DFT (r2SCAN) predicts that an O atom (bonded to 1 In, 1 Ga and 1 Zn; to 2 In and 1 Ga without the defect; 4.00 Å from the defect) at an O vacancy holding one H (charge -1; as H on metal; the missing O was bonded to 2 In, 1 Ga and 1 Zn; nearest metals Zn at 1.8 Å, In at 1.8 Å, Zn at 2.5 Å, In at 2.7 Å and In at 3.5 Å) in amorphous In-Ga-Zn oxide (In:Ga:Zn = 4:1:1) (remark: such values missed their lab check; a learned potential made the glass; it may ionize in a larger cell; metals trap two of the electrons, and in HSE06 such forms are almost never as stable as charge +1) has a quadrupole coupling C_Q of ¹⁷O of 4.93 MHz and a field-gradient asymmetry η of 0.53.
transition-state theory on ωB97M-V//r2SCAN+rVV10 predicts that the reaction N-H* + SiHCl3 → N-SiCl3* + H2 on amorphous Si<sub>3</sub>N<sub>4</sub> surface with 4.3 NH<sub>2</sub> nm⁻² and 4.3 NH nm⁻² (surface cell area 1.16 nm², p = 10 Pa) (remark: r2SCAN+rVV10 missed its lab check on sticking probabilities; includes a surface proton's move; its edge-sharing tetrahedra may be unusually reactive; one patch of a glass that a learned potential made; other bonds change too; the slab has a lower form; with estimated vibrations) has a log10 of the rate constant of the reaction from the adsorbed state in s⁻¹ (250 °C) of 2.6.
hybrid DFT (HSE06) predicts that Fe on Ga's site in beta-Ga2O3 (C2/m) (charge +1, spin 2, on the Ga site with 6 O at a mean 2.00 Å, about C1 symmetry, nucleus: O with 2 Ga at 1.84 to 1.94 Å and 1 Fe at 1.96 Å, 1.96 Å from the atom with the most spin) (remark: the ground state is unsure) has a net p spin on the atom (in its PAW sphere) of 0.151 electrons.
transition-state theory on rev-vdW-DF2//r2SCAN+rVV10 gives the reaction Si2H6(g) → SiH3* + SiH3* (dissociative adsorption) at the two atoms of one dimer (bare Si and bare Si) on Si(001)-2×1 with H background coverage around the reaction site and one Sn surface atom at the nearest like site not bonded to that site (A = 2.36 nm² per surface cell) (remark: r2SCAN+rVV10 missed its lab check on barriers) a log10 of the rate constant of crossing the barrier in s⁻¹ (from the adsorbed state, 800 °C) of 10.6 and a log10 of the rate constant of crossing the barrier in s⁻¹ (from the adsorbed state, 1000 °C) of 10.9.
hybrid DFT (HSE06) predicts that interstitial Ir in quartz (silicon(IV) oxide) (P3<sub>2</sub>21) (overall spin moment 0 μB when the defect charge is +3, 1 μB when it is +2, metastable arrangement when it is +2) (remark: a lower electronic state was found; an unsure charge correction; such barriers missed their lab check, and real ones can be far lower) has a classical capture barrier from the configuration-coordinate curves (hole capture at charge +2) of 0.29 eV and a Marcus capture barrier (hole capture at charge +2) of 0.27 eV.
DD-r2SCAN gives Cr at the Al position in sapphire (aluminum(III) oxide) (μ<sub>tot</sub>(q = 0) = 3 μB, μ<sub>tot</sub>(q = -1) = 4 μB) (remark: from an extrapolated curve; such barriers missed their lab check, and real ones can be far lower) a classical capture barrier from the configuration-coordinate curves (electron capture at charge 0) of 0.36 eV.
DFT (r2SCAN) gives an O atom (bonded to 3 In; 3.84 Å from the defect) at an O vacancy (charge 0; the missing O was bonded to 3 In; nearest metals In at 1.6 Å, In at 2.0 Å, In at 2.2 Å, Ga at 3.0 Å and Zn at 3.2 Å) in In-Ga-Zn oxide (amorphous, 4:2:3 metal atomic ratio) (remark: not checked against measurements; a learned potential made the glass; with the core hole its sign may differ) an initial-state O 1s binding-energy shift (relative to its element's mean in the defect-free film) of -0.32 eV and an initial-state O 1s binding-energy shift (relative to the same atom without the defect) of -0.07 eV.
PBE0-D3(BJ) predicts that gaseous InMe2(tBu) has a dipole moment of 0.13 D, a HOMO energy of -6.16 eV, a calculated HOMO-LUMO gap of 5.23 eV, a zero-point energy of 499.1 kJ/mol, a standard entropy at 298 K of 479 J/(mol K) and a harmonic wavenumber of the strongest infrared band of 2983 cm-1.